Computed values

DFT-r2SCAN gives LaAu2Al2 (I4/mmm) a volume of 21.0 Å³ per atom.

DFT-r2SCAN predicts that rhombohedral Ta8O13(SO4)8 (R-3, rhombohedral) has a volume of 13.5 Å³ per atom.

DFT-r2SCAN gives NbRhIr4 (Cmmm) a volume of 14.6 Å³ per atom.

r²SCAN+rVV10 predicts that Na3LiI4 (Cmmm) has a volume of 31.2 Å³ per atom.

DFT-r2SCAN predicts that LaYAl2 (Amm2) has a volume of 27.9 Å³ per atom.

DFT-r2SCAN predicts that orthorhombic Ce2PaS6 (Immm, orthorhombic) has a volume of 23.6 Å³ per atom.

r²SCAN+rVV10 gives monoclinic La6Ge2PS3 (C2/m, monoclinic) a volume of 27.7 Å³ per atom.

r²SCAN+U gives BiFe2PaO8 (I-4m2) a volume of 13.2 Å³ per atom.